Computed values

We ran optB86b-vdW on Al3AsSb2 (space group P3m1) (pressurized to 2 GPa) and found that its computed energy band gap is 0.49 eV.

When KMgRhCl6 (space group P312) (same cell size and shape as RbMgRhCl6) is calculated with evGW0@PBEsol, the computed energy band gap is 4.45 eV.

When FrLi3S2 (space group P-3m1) (-1% (10-10) biaxial strain) is calculated with HSE06, the computed energy band gap is 3.48 eV.

When Pb4SeTe3 (space group Pmmm) is calculated with BLYP, the computed energy band gap is 0.47 eV.

We ran r²SCAN on TaZr2Mn (space group Immm) and found that its computed energy band gap is 0.00 eV.

When Al2BP2As (space group I-4m2) (+2% uniaxial strain along [100], other dimensions held) is calculated with r2SCAN+D3(BJ), the computed energy band gap is 0.92 eV.

When MgCdHg2Se4 (space group I-42m) (+1.6% uniaxial strain along [100], other dimensions held) is calculated with PBE0, the computed energy band gap is 1.64 eV.

When Cs2KRbCa4Sb4 (space group I4mm) (-1.5% [100] uniaxial strain) is calculated with vdW-DF-cx, the computed energy band gap is 1.59 eV.